First-principles data

Ni3Pt (space group Cmmm) was studied in r2SCAN, where its ρ equals 13 g/cc.
Within r2SCAN, LaFe4Al (space group Cmmm) is found to have an EFG V_zz (La) of 9.97 ×10²¹ V/m², a La-site field-gradient asymmetry parameter of 0.32, a modulus of the lanthanum nuclear quadrupole coupling e²Qq/h of 49.7 MHz, a highest pure quadrupole resonance frequency of lanthanum of 10.5 MHz, an EFG V_zz (Al) of 1.74 ×10²¹ V/m² and an Al-site field-gradient asymmetry parameter of 0.25.
Na3RhH6 (space group Pnma) was studied in r2SCAN, where its elastic constant C11 equals 58.6 GPa, its elastic constant C12 equals 5.8 GPa, its elastic constant C13 equals 21.5 GPa, its elastic constant C22 equals 65.9 GPa, its elastic constant C23 equals 18.1 GPa and its elastic constant C33 equals 60.1 GPa.
Ti4WAl3 (space group P4/mmm) was studied in r2SCAN, where its formation energy from the elements equals -0.3 eV/atom.
Heusler Co2TiAl (space group Fm-3m) was studied in r2SCAN, where its modulus of rigidity equals 122 GPa, its Young modulus equals 297 GPa, its Poisson coefficient equals 0.21, its ρ equals 6.49 g/cc, its hydrostatic bulk modulus equals 173 GPa and its universal anisotropy equals 0.13.
Within r2SCAN, Mo2FeB2 (space group Immm) is found to have a modulus of rigidity of 186 GPa, a Young modulus of 458 GPa, a Poisson coefficient of 0.23, a ρ of 8.64 g/cc, a hydrostatic bulk modulus of 285 GPa and a universal anisotropy of 0.23. Experiment gives Mo2FeB2 (P4/mbm) a density of 8.441 g/cm³.
Ag2SiTe2Se (space group Cmc21) was studied in HSE06, where its calculated band gap equals 1.1 eV.
TiNiCu2 (space group F-43m) was studied in r2SCAN, where its calculated band gap equals 0.0 eV.
La3AuC (space group C2/m) was studied in r2SCAN, where its interstitial electron count per f.u. equals 0.03.
Sc2Ti3Si4 (space group P21/c) was studied in r2SCAN (remark: metallic, and in good metals electrons carry most of the heat), where its electronic part of the thermal conductivity at room temperature derived from the electrical resistivity via the W–F law equals 11 W/m-K, its bulk/shear modulus ratio equals 1.43, its compressional wave velocity equals 8.02 km s⁻¹, its sound velocity v_T (shear mode) equals 4.83 km s⁻¹, its Debye velocity equals 5.34 km s⁻¹, its θ_D equals 626 K and its κ_min equals 1.5 W/m-K.
PtInTe (space group Pca21) was studied in r2SCAN, where its reflectance at 450 nm equals 49 %, its reflectance at 550 nm equals 50 %, its reflectance at 633 nm equals 44 % and its reflectance at 650 nm equals 44 %.
SrMg6In4 (space group P-6m2) was studied in r2SCAN, where its mean Bader basin volume V_Bader of Sr equals 23.7 Å^3, its mean Bader basin volume V_Bader of Mg equals 9.2 Å^3 and its mean Bader basin volume V_Bader of In equals 50.0 Å^3.